Within rev-vdW-DF2, the reaction (MeCp)* + O* → cyclo[C(CH2)CHCHCHCH]* + OH* on Ru(0001) (remark: this method missed its lab check) is found to have an ETS − EIS, with the reactants adsorbed separately as the initial state of 1.25 eV.
Within rev-vdW-DF2, the reaction Mo(acac)* + O* → Mo* + CH3C(O)2CHC(CH3)O* on Mo(321) (acac: acetylacetonate) (remark: this method missed its lab check; the barrier may be too low, as DFT didn't follow the whole path) is found to have an ETS − EIS, with the reactants adsorbed separately as the initial state of 2.77 eV.